PBEsol predicts that Sc3Zn2Al6Ge in Pmmm has an energy of formation of -0.46 eV per atom.
r2SCAN+rVV10 predicts that BaCaS₄SeSnSr₂ in Cmc2₁ has a volume of 27.7 Å³ per atom.
a fit to the RPA's screening (on r2SCAN's bands) gives La4Sc3AlO12 in P-1 an inverse range of the screening of 1.45 Å⁻¹.
r2SCAN gives Ag₁₀F₄Pb₃S₂ in I4/mmm a net moment of 0.00 μB per atom.
r2SCAN gives Al₂O₅Sn in C2/c an energy of formation of -2.72 eV per atom.
r2SCANh gives BaLaNb2O3N3 in Pmc21 a calculated band gap of 2.47 eV.
harmonic phonons in HSE06 (as a correction to r2SCAN's) gives MgS₂ in Pa-3 a lowest optical phonon at Γ (negative if imaginary) by HSE06 of 125 cm⁻¹, a highest phonon at Γ without the LO shift by HSE06 of 521 cm⁻¹, a lowest frequency by HSE06 among the waves that double the primitive cell (negative if imaginary) of 93 cm⁻¹, a most imaginary phonon (negative, or 0 if there is none) by HSE06 of 0 cm⁻¹, a top of the phonon spectrum by HSE06 of 521 cm⁻¹ and a mean phonon frequency by HSE06 of 252 cm⁻¹.
HSE06 gives Y2O3 in R-3c a calculated least direct gap of 6.16 eV. When Y2O3 (Ia-3) is measured, the band gap is 5.6 eV (approximate).
r2SCAN predicts that the (10-10) surface of Ca6La6ScGa12Hf6SbO48 in R-3 has a surface energy of 1.47 J/m².
HSE06 gives As₅B₆Cs in C2/m a calculated band gap of 1.79 eV.
PBEsol predicts that LiN₃TiV in Imm2 has a shear modulus of 181 GPa and a Young's modulus of 433 GPa.
r2SCAN+rVV10 predicts that CsGeHgK in Pnma has a volume of 36.3 Å³ per atom.
Boltzmann equation in PET-MAD, on a structure that the potential relaxed and DFT didn't gives NaAg3Sn4Si6As12 in R3m (temperature: 300) a mean lattice thermal conductivity at 300 K by the Boltzmann equation in a learned potential of 1.06 W/(m K), a lattice thermal conductivity in its best direction at 300 K by the Boltzmann equation in a learned potential of 1.16 W/(m K), a lattice thermal conductivity in its worst direction at 300 K by the Boltzmann equation in a learned potential of 0.86 W/(m K), a ratio of the best direction's lattice thermal conductivity to the worst's at 300 K by the Boltzmann equation in a learned potential of 1.35, a mean lattice thermal conductivity with one isotope of each element at 300 K by the Boltzmann equation in a learned potential of 1.07 W/(m K) and a mean width of the phonons, as a share of their frequency, at 300 K by the Boltzmann equation in a learned potential of 1.67 %.
r2SCAN+rVV10 predicts that Cd2PCl in I-42d has a volume of 27.3 Å³ per atom.
r2SCAN gives Al₄As₃Ge (111) in P-43m a surface energy of 0.70 J/m².
r2SCAN gives KNaLiAs in Pmn21 a net moment of 0.00 μB per atom.
ensemble Monte Carlo (on r2SCAN's valleys corrected by HSE06) predicts that Ga₂Mg₂S₄Se in P-3m1 (bands: hse06, direction: fastest, kelvin: 600, field: 100, length: 50) has an electron mobility along the field by Monte Carlo at 600 K of 130 cm²/(V s).
r2SCAN, quasi-harmonic to first order gives Ga₃S₆Sc in P-31c a mean linear thermal expansion at 300 K by r2SCAN of 11.9 10⁻⁶/K, a mean linear thermal expansion from 300 to 1000 K by r2SCAN of 12.7 10⁻⁶/K, a mean Grüneisen parameter at 300 K by r2SCAN of 0.40 and a thermal pressure coefficient at 300 K by r2SCAN of 0.51 MPa/K.
r2SCAN gives Al₅B₆O₁₈Rh in P-3 a net moment of 0.00 μB per atom.
r2SCAN gives Pt₃Rb₄S₅ in P6₃/mcm a volume of 27.1 Å³ per atom.
HSE06 gives Al2WO6 in P42/mnm a calculated band gap of 3.05 eV.
r2SCAN gives 4Hb-tantalum(IV) sulfide a spin polarisation of the current, negative for the minority spin of 0.00 %, a lowest plasma frequency of any direction of 1.10 eV, a highest plasma frequency of any direction of 4.25 eV, a resistivity times mean free path of 17.1 10⁻¹⁶ Ω m², a resistivity times mean free path, along the best axis of 11.8 10⁻¹⁶ Ω m² and a resistivity times mean free path, along the worst axis of 172.8 10⁻¹⁶ Ω m².
rev-vdW-DF2 predicts that BiSbB3N3 in P3 has a volume of 17.9 Å³ per atom.
r2SCAN gives Fe₃Rh (210) in Fm-3m a work function of 4.23 eV.